{"compound": "rock-salt GaN", "space_group": "Fm-3m", "system": "Al dopant on a Ga site, 1 in 27", "method": "r²SCAN", "computed widest gap near the Fermi level [eV]": 1.252, "computed gap between filled and empty levels [eV]": 1.252, "expt.": "undoped GaN (wurtzite, P63mc): band gap = 3.5 eV (300 K)"}
{"compound": "PtAgO2", "space_group": "P2/m", "system": "(001) surface, 8.4 Å film", "method": "r²SCAN", "work function [eV]": 5.75}
{"compound": "TiPd8", "space_group": "I4/mmm", "system": "neutral Pd vacancy (next to 10 Pd and 2 Ti), 27-atom cell", "method": "GGA-PBEsol", "density of states within about 0.4 eV of the Fermi level [states/eV per atom]": 0.851}
{"compound": "FeCo3Ni8", "space_group": "P-31m", "method": "PBEsol+DMFT", "largest lasting moment of a d shell in the paramagnet [μB]": 2.520, "largest instantaneous moment of a d shell [μB]": 2.753}
{"compound": "La2Cu3Ga6", "space_group": "P-62m", "system": "(10-10) facet, 6.6 Å film", "method": "PET-OMat-S (machine-learned potential)", "surface energy [J/m2]": 1.04}
{"compound": "Sr3BiO6", "space_group": "R-3", "system": "Sn dopant on a Bi site (site 2 of 2), 1 in 4", "method": "r2SCAN+D3(BJ)", "substitution energy [eV]": -0.36}
{"compound": "Fe2AlB2", "space_group": "P4/mbm", "system": "(1 0 0) facet, 8.3 Å film", "method": "HSE", "net moment [μB/atom]": 0.76}
{"compound": "tetragonal BaTiO3", "space_group": "P4mm", "system": "Sc substituting for Ba, 1 in 8", "method": "rev-vdW-DF2", "remark": "doubtful: it includes the strain energy of another functional's geometry", "substitution energy [eV]": 0.66}